Calculated properties

| crystal | symmetry | method | elastic Debye temperature [K] |
|---|---|---|---|
| MgPtIn | F4̄3m | SOGGA | 202.2 |
| Mo₃Al₅ | Cmmm | DFT (r2SCAN) | 494.3 |
| NiAuAgIn | I4̄m2 | DFT (PBEsol) | 211.3 |
| SrAg₂GaSn | Imm2 | DFT (PBEsol) | 215.1 |